First-principles data

With G₀W₀@r²SCAN + r²SCAN relaxation energies, we obtain for interstitial Cu in α-quartz SiO2 in P3221 (remark: a lower state may be missing; less sure for a partly filled d or f shell; an unsure finite-size correction; the host's gap may be too narrow; not converged with the cell's size; not checked against measurements) an E(1+/2+) - E_VBM of 2.69 eV.
Calculations on BCl3 on W(110) with one threefold-hollow O per two surface W atoms in a (2×1) arrangement (associative (non-dissociative) adsorption at 0.88 nm⁻²) with rev-vdW-DF2 (remark: at best metastable, as a reacted form is lower in r2SCAN+rVV10) yield a shortest bond length between an B atom of the adsorbate and an O atom of the surface of 1.45 Å.